V3WCN2 (Imm2); r²SCAN; formation energy -0.8 eV per atom
SmCuO3 (Pm-3m); TM; formation energy -1.9 eV per atom
AuIn$_2$SnBi (P3m1, No. 156); HSE (remark: doubtful: it includes the strain energy of another functional's geometry); formation energy 0.0 eV per atom
MgLuCu2 (Amm2); HSE; formation energy -0.2 eV per atom